Calculated properties

Within r2SCAN-D4//ωB97X-D3(BJ), the entrance-channel complex of the gas-phase TiHF3 + AlH3 → TiH2F2 + AlH2F exchange reaction (2S+1 = 1) (remark: not checked against measurements) is found to have an enthalpy at 298 K relative to the separated reactants of -109.7 kJ/mol.

Within r2SCAN-D4//ωB97X-D3(BJ), the reactant complex of the gas-phase abstraction Rh(EtCp)(CO)2 + OH → Rh(cyclo[C(CHCH3)CHCHCHCH])(CO)2 + H2O (spin doublet) (remark: not checked against measurements) is found to have an enthalpy at 298 K relative to the separated reactants of -81.1 kJ/mol.

Within PBE0-D3(BJ)//ωB97X-D3(BJ), the exit-channel complex of the protolysis TiH2Br2(g) + H2(g) → TiH3Br(g) + HBr(g) (2S+1 = 1) (remark: not checked against measurements) is found to have an enthalpy at 298 K relative to the separated reactants of 163.4 kJ/mol.

the entrance-channel complex for gas-phase formation of Hf(SiHClI)I3 from HfI4 and SiHCl by insertion (2S+1 = 1) was studied in r2SCAN-D4//ωB97X-D3(BJ) (remark: not checked against measurements), where its enthalpy at 298 K relative to the separated reactants equals -83.8 kJ/mol.

Within PBE0-D3(BJ)//ωB97X-D3(BJ), the entrance-channel complex for gas-phase formation of Mo(SiH2I)I3 from MoI4 and SiH2 by insertion (triplet electronic state) (remark: not checked against measurements) is found to have an enthalpy at 298 K relative to the separated reactants of -128.5 kJ/mol.

Within PBE0-D3(BJ)//ωB97X-D3(BJ), the reactant complex (RC) of the protolysis Al(CH3O)(CH3)Cl(g) + CH3OH(g) → Al(CH3O)2Cl(g) + CH4(g) (2S+1 = 1) (remark: not checked against measurements) is found to have an enthalpy at 298 K relative to the separated reactants of -93.5 kJ/mol.

Within PW6B95-D3(BJ)//ωB97X-D3(BJ), the reactant-side complex (gas-phase oxidative addition, RuCl2(CO)2 + SiH2Cl2 → Ru(SiH2Cl)Cl3(CO)2) (2S+1 = 1) (remark: not checked against measurements) is found to have an enthalpy at 298 K relative to the separated reactants of -66.8 kJ/mol.

Within ωB97M-V//ωB97X-D3(BJ), the Ti(N(CH3)2)4·H2O2 reactant complex preceding gas-phase protolysis to Ti(N(CH3)2)3(OOH) + HN(CH3)2 (2S+1 = 1) (remark: not checked against measurements) is found to have an enthalpy at 298 K relative to the separated reactants of -34.4 kJ/mol.

an intermediate of the gas-phase ligand exchange NbH3Cp2 + Al(CH3)3 → NbH3(CH3)Cp + Al(CH3)2Cp (singlet state, after bond formation but before bond cleavage) was studied in r2SCAN-D4//ωB97X-D3(BJ) (remark: not checked against measurements), where its enthalpy at 298 K relative to the separated reactants equals 101.4 kJ/mol.

Within r2SCAN-D4//ωB97X-D3(BJ), the product complex of the gas-phase abstraction Pt(CH3)2(cod) + F → Pt(cyclo[CH2CH2CHCHCH2CHCHCH])(CH3)2 + HF (doublet; cod: 1,5-cyclooctadiene) (remark: not checked against measurements) is found to have an enthalpy at 298 K relative to the separated reactants of -240.0 kJ/mol.

Within PW6B95-D3(BJ)//ωB97X-D3(BJ), the product complex of the gas-phase ligand exchange BHCl2 + AlH3 → BH2Cl + AlH2Cl (singlet) (remark: not checked against measurements) is found to have an enthalpy at 298 K relative to the separated reactants of -215.3 kJ/mol.

the product complex of the gas-phase abstraction TiCpCl3 + GeH3 → TiCpCl2 + GeH3Cl (doublet) was studied in ωB97M-V//ωB97X-D3(BJ) (remark: not checked against measurements), where its enthalpy at 298 K relative to the separated reactants equals -122.5 kJ/mol.

the product complex of the gas-phase protolysis ScCp3 + CH3OH → Sc(CH3O)Cp2 + CpH (singlet) was studied in PBE0-D3(BJ)//ωB97X-D3(BJ) (remark: not checked against measurements), where its enthalpy at 298 K relative to the separated reactants equals -77.0 kJ/mol.

the exit-channel complex of the protolysis Rh(CH2CHCH2)3(g) + PH3(g) → Rh(CH2CHCH2)2(PH2)(g) + CH3CHCH2(g) (2S+1 = 1) was studied in r2SCAN-D4//ωB97X-D3(BJ) (remark: not checked against measurements), where its enthalpy at 298 K relative to the separated reactants equals -48.0 kJ/mol.

Within ωB97M-V//ωB97X-D3(BJ), the reactant complex of the gas-phase abstraction Pt(MeCp)(CH3)3 + F → Pt(MeCp)(CH2)(CH3)2 + HF (spin doublet) (remark: not checked against measurements) is found to have an enthalpy at 298 K relative to the separated reactants of -184.5 kJ/mol.

Within ωB97M-V//ωB97X-D3(BJ), the reactant adduct Hf(N(CH3)2)4···OH of the gas-phase abstraction leading to Hf(CH3NCH2)(N(CH3)2)3 + H2O (spin doublet) (remark: not checked against measurements) is found to have an enthalpy at 298 K relative to the separated reactants of -240.4 kJ/mol.

Within PW6B95-D3(BJ)//ωB97X-D3(BJ), the reactant complex (RC) of the protolysis TaCl4F(g) + HF(g) → TaCl3F2(g) + HCl(g) (2S+1 = 1) (remark: not checked against measurements) is found to have an enthalpy at 298 K relative to the separated reactants of -26.5 kJ/mol.

the reactant complex of the gas-phase protolysis BCl3 + (CH3)3CNH2 → BCl2NHC(CH3)3 + HCl (singlet) was studied in PBE0-D3(BJ)//ωB97X-D3(BJ) (remark: not checked against measurements), where its enthalpy at 298 K relative to the separated reactants equals -114.8 kJ/mol.

Within PW6B95-D3(BJ)//ωB97X-D3(BJ), the entrance-channel complex of the protolysis MoI4(g) + HN(CH3)2(g) → Mo(N(CH3)2)I3(g) + HI(g) (triplet electronic state) (remark: not checked against measurements) is found to have an enthalpy at 298 K relative to the separated reactants of -93.1 kJ/mol.

the product complex of the gas-phase ligand exchange Ta((CH3)3CN)(N(CH3)2)3 + SiH2I2 → Ta((CH3)3CN)(N(CH3)2)2I + SiH2IN(CH3)2 (2S+1 = 1) was studied in PBE0-D3(BJ)//ωB97X-D3(BJ) (remark: not checked against measurements), where its enthalpy at 298 K relative to the separated reactants equals -149.5 kJ/mol.

Within r2SCAN-D4//ωB97X-D3(BJ), the reactant complex of the gas-phase reaction Hf(N(CH3)2)3Cp + HOSiH2OSiH2OH → Hf(OSiH2OSiH2OH)(N(CH3)2)2Cp + HN(CH3)2 (singlet; path: direct proton transfer from the second OH; second reactant: a molecular model of a pair of neighbouring silanols; surface modeled: silica) (remark: not checked against measurements) is found to have an enthalpy at 298 K relative to the separated reactants of -73.2 kJ/mol.

the reactant complex (RC) of the protolysis Ta(CH3)3Cl2(g) + CH3OH(g) → Ta(CH3O)(CH3)3Cl(g) + HCl(g) (2S+1 = 1) was studied in ωB97M-V//ωB97X-D3(BJ) (remark: not checked against measurements), where its enthalpy at 298 K relative to the separated reactants equals -36.0 kJ/mol.

the reactant complex of the gas-phase abstraction Nb((CH3)3CN)(N(CH3)2)3 + CH3 → Nb(CH3C(CH2)(CH3)N)(N(CH3)2)3 + CH4 (spin doublet) was studied in PBE0-D3(BJ)//ωB97X-D3(BJ) (remark: not checked against measurements), where its enthalpy at 298 K relative to the separated reactants equals -5.5 kJ/mol.

the reactant complex of the gas-phase protolysis Mo(NH2)3Cl + NH3 → Mo(NH2)4 + HCl (triplet) was studied in r2SCAN-D4//ωB97X-D3(BJ) (remark: not checked against measurements), where its enthalpy at 298 K relative to the separated reactants equals -79.1 kJ/mol.

Within r2SCAN-D4//ωB97X-D3(BJ), the product complex of the gas-phase abstraction Al(CH3CH(CH3)O)(CH3)2 + O → Al(CH3CH(CH3)O)(CH2)(CH3) + OH (triplet electronic state) (remark: not checked against measurements) is found to have an enthalpy at 298 K relative to the separated reactants of -261.6 kJ/mol.

Within PW6B95-D3(BJ)//ωB97X-D3(BJ), the product complex of the gas-phase abstraction Cu(Me-amd) + O → Cu(CH3NC(CH2)NCH3) + OH (triplet; Me-amd: N,N'-dimethylacetamidinate) (remark: not checked against measurements) is found to have an enthalpy at 298 K relative to the separated reactants of -312.7 kJ/mol.

Within PBE0-D3(BJ)//ωB97X-D3(BJ), the reactant complex of the gas-phase abstraction Ru(chd)(CO)3 + O → Ru(cyclo[CH2CHCHCHCHCH])(CO)3 + OH (triplet; chd: 1,3-cyclohexadiene) (remark: not checked against measurements) is found to have an enthalpy at 298 K relative to the separated reactants of -111.3 kJ/mol.

Within ωB97M-V//ωB97X-D3(BJ), the reactant complex of the gas-phase protolysis Mo(OH)2Cl3 + H2O → Mo(OH)3Cl2 + HCl (doublet) (remark: not checked against measurements) is found to have an enthalpy at 298 K relative to the separated reactants of -61.8 kJ/mol.

Within PBE0-D3(BJ)//ωB97X-D3(BJ), the product complex of the gas-phase protolysis Rh(EtCp)(chd) + PH3 → Rh(PH2)(chd) + EtCpH (singlet; EtCpH: 1-ethylcyclopentadiene, chd: 1,3-cyclohexadiene) (remark: not checked against measurements) is found to have an enthalpy at 298 K relative to the separated reactants of 28.8 kJ/mol.

Within r2SCAN-D4//ωB97X-D3(BJ), the entrance-channel complex of the gas-phase TaH2I3 + BH3 → TaH3I2 + BH2I exchange reaction (2S+1 = 1) (remark: not checked against measurements) is found to have an enthalpy at 298 K relative to the separated reactants of -182.6 kJ/mol.

the product complex of the gas-phase ligand exchange CrO2Cl2 + AlI3 → CrO2ClI + AlClI2 (singlet) was studied in PW6B95-D3(BJ)//ωB97X-D3(BJ) (remark: not checked against measurements), where its enthalpy at 298 K relative to the separated reactants equals -113.4 kJ/mol.

an intermediate formed when RhHCl2 undergoes gas-phase ligand exchange with BH3 to yield RhH2Cl and BH2Cl (triplet, with both the old and the new bonds, off the path) was studied in PBE0-D3(BJ)//ωB97X-D3(BJ) (remark: not checked against measurements), where its enthalpy at 298 K relative to the separated reactants equals -141.8 kJ/mol.